DFT results

Q: What does PBE0 give for monoclinic double perovskite NbInSr2O6?
A: The static ε_r is 26.
Experiment gives NbInSr2O6 (phase not stated) a static permittivity of 26 (ceramic, microwave frequency).

Task: estimate the r2SCAN0 result for manganese germanium phosphide chalcopyrite.
Answer: ΔH_f -0.3 eV atom⁻¹

Q: What does r2SCANh give for La2Ti2O7 [P21]?
A: The high-frequency relative permittivity is 4.86.

Q: What does BLYP give for zincospiroffite (Zn2Te3O8) (remark: it relaxed far from the starting structure; of the electrons alone, at long wavelengths)?
A: The refractive index n is 1.94 and the birefringence is 0.335.